Computed values

Mn2Na6C2AsPO14 (Pm) by r2SCAN -> volume 12.0 Å³/atom